| Crystal | Case | Functional | Remark | Bader charge of the Ga atom [e] | Total Bader charge of the ligands [e] | Δz of the Ga atom (positive outward) [angstrom] | Shortest surface bond of the Ga atom [angstrom] | Number of bonds still linking the Ga atom to the surface |
|---|---|---|---|---|---|---|---|---|
| GaF3(01-12) (5-fold-coordinated site) | top Ga atom (originally bonded to 5 F) carrying 2 HCOO (the surface has 2 F fewer), surface unit cell of 2.01 nm² | r2SCAN+rVV10 | a state may be metastable | 2.20 | -1.23 | 0.22 | 1.89 | 4 |
| clean β-Ga2O3(010) | top Ga atom (originally bonded to 3 O) carrying 3 CF3COO (the surface has 3 H on its O atoms), surface unit cell of 1.37 nm² | r2SCAN+rVV10 | a state may be metastable; crowded by its periodic images; the surface is metastable, as it has a lower form | 2.02 | -2.18 | 1.76 | 1.87 | 2 |